{"compound": "Bi2OCl2F2(100) surface", "space_group": "P-1", "method": "r2SCAN+rVV10", "valence band maximum below the vacuum level [eV]": 7.67}